DFT results

Al₃B₅P₅As₃ [P3m1]; PBEsol; volume per atom 15.4 Å3/atom
Y4IrTe3 [Cmmm]; SevenNet-l3i5 (machine-learned potential); formation enthalpy -1.22 eV atom⁻¹